Computed values

With rev-vdW-DF2 with spin-orbit coupling, we obtain for a 6-layer stack of BN in Ab Ca Ab Ca Ab Bc stacking (stacking listed bottom to top, anions in uppercase) (remark: not checked against measurements) an average electrostatic potential at the atoms of layer 2 relative to those of layer 1 (layers numbered from the bottom) of -102.8 mV, an average electrostatic potential at the atoms of layer 3 relative to those of layer 2 (layers numbered from the bottom) of 132.1 mV, an average electrostatic potential at the atoms of layer 4 relative to those of layer 3 (layers numbered from the bottom) of -130.8 mV, an average electrostatic potential at the atoms of layer 5 relative to those of layer 4 (layers numbered from the bottom) of 134.7 mV and an average electrostatic potential at the atoms of layer 6 relative to those of layer 5 (layers numbered from the bottom) of 108.0 mV.